DFT results

## antiperovskite Cr₃NAs
HSE06 hybrid DFT results
remark: doubtful
ΔEf: 0.05 eV atom⁻¹

## ordered BaSe₀.₇₅Te₀.₂₅ (space group No. 139)
DFT-LDA results
remark: doubtful: it includes the strain energy of another functional's geometry
ΔEf: -1.97 eV atom⁻¹

## Fr₂NaInF₆ (space group No. 225)
GGA-PBEsol results
ΔEf: -2.71 eV atom⁻¹

## K2HfHF5 (space group Amm2)
r2SCAN meta-GGA results
ΔEf: -3.15 eV atom⁻¹